According to harmonic transition-state theory on rev-vdW-DF2, the reaction RhCp(CO)* → Rh(Cp)* + CO* on Si-terminated MnP-type RhSi(011) (axes b < a < c) (remark: this method missed its lab check on barriers) has a decadic logarithm of the forward rate coefficient in s⁻¹ at 200 °C of 12.2, a decadic logarithm of the forward rate coefficient in s⁻¹ at 300 °C of 12.3, a decadic logarithm of the forward rate coefficient in s⁻¹ at 400 °C of 12.3 and a base-10 logarithm of the per-site reverse rate constant in s⁻¹ at 300 °C and unit coverages of 11.3.